Br-modified Cu(110) (2.8 Br nm⁻² added to the bare surface), recoil ejection of Br from the surface, 3.941 eV Br recoil perpendicular to and away from the surface, outermost site, 2 Br–Cu surface bonds, cell area 0.72 nm², 0 K, one run by r2SCAN molecular dynamics → rise of the Br (at 17.18 fs) 0.51 Å, rise of the Br (at 37.69 fs) 1.05 Å, rise of the Br (at 62.6 fs) 1.58 Å, rise of the Br (at 87.82 fs) 2.02 Å, rise of the Br (at 123.06 fs) 2.54 Å, rise of the Br (at 158.93 fs) 3.01 Å